First-principles data

OH-covered Cu2O(100) (5.6 bridging OH per nm²), a model for native Cu oxide, reaction MoCp2H2 → MoH(C5H5)2* + H* (MoCp2H2 = bis(cyclopentadienyl)dihydridomolybdenum), A = 1.43 nm² per cell by rev-vdW-DF2//r2SCAN+rVV10 (remark: r2SCAN+rVV10 missed its lab check on barriers; a lower path may exist) → ETS − EIS, with the adsorbed state as initial state (IS) 1.70 eV, energy of the transition state with respect to the separated reactants 0.84 eV
amorphous InGaZnO4 of low density (5.24 g/cm³), Zn atom (bonded to 4 O; 3.65 Å from the defect) at interstitial H (charge -1; as a hydroxyl; nearest metals Ga at 2.5 Å, In at 2.6 Å, Zn at 2.8 Å, In at 3.0 Å and In at 3.1 Å) by r2SCAN meta-GGA (remark: not checked against measurements; a learned potential made the glass; metals trap two of the electrons, and in HSE06 such forms are almost never as stable as charge +1; without the cell's charged background, about 0.2 eV higher per unit of positive charge; with the core hole its sign may differ) → initial-state chemical shift of the Zn 1s binding energy from its mean in the defect-free film -0.21 eV, ΔEB(Zn 1s, initial state) with respect to the same site in the defect-free cell 0.24 eV
the gas-phase dissociative electron attachment e⁻ + GaHBr → GaBr⁻ + H by CCSD(T)//ωB97X-D3(BJ) (remark: not checked against measurements) → thermochemical threshold at 0 K 0.65 eV
aluminum arsenide, hydrogen interstitial (H(i)), defect charge of -1 by r2SCAN meta-GGA → d(H–Al) for the 2 closest Al atoms 1.86 Å, force constant k of the H–Al stretch (2 nearest Al atoms) 1.1 eV/Å², interatomic distance r(H–Al) to the 3rd through 4th closest Al atoms 2.64 Å, k_stretch(H–Al) for the 3rd–4th nearest Al -0.6 eV/Å², dNN(H–As) 2.76 Å, k_stretch(H–As) for the nearest As 1.7 eV/Å²
HfCp2Cl2 adsorbed on bare α-MoO3(010), undissociated, 0.77 molecules/nm² by r2SCAN+rVV10 (remark: the gap nearly closes, so it's sensitive to the cell and method) → min. nonbonded d(Hf···O), Hf in adsorbate, O in surface 3.60 Å, largest Δd(Hf-Cl) on adsorption 0.023 Å, largest Δd(Hf-C) on adsorption -0.017 Å
gas-phase electron-impact dissociative ionization SiH3(OCH2CF3) + e⁻ → H⁺ + SiH2(OCH2CF3) + 2e⁻ by PBE0-D3(BJ)//ωB97X-D3(BJ) (remark: not checked against measurements) → thermochemical threshold at 0 K 17.35 eV
oxygen-vacancy–nitrogen complex near the interface of an amorphous Al2O3 film on amorphous InGaZn4O7, depth in a-Al2O3 = 1.9 Å, relative to interface 1 by r2SCAN meta-GGA (remark: one site in one model; a lower structure may be missing; includes a wider rearrangement of the stack; its depth differs with its charge; not checked against measurements) → energy released on binding a free N atom, with the defect in charge state +2 both before and after 0.82 eV
Si(111) whose top-layer Si atoms each carry one H, etch step (*Si)SiBr3 → *SiBr + SiBr2(g) (SiBr2 leaving), surface area of 1.15 nm² per cell by r2SCAN+rVV10 → ΔE_ZPE for the activation barrier -0.04 eV, zero-point vibrational energy correction to the reaction energy, final state the separated products -0.05 eV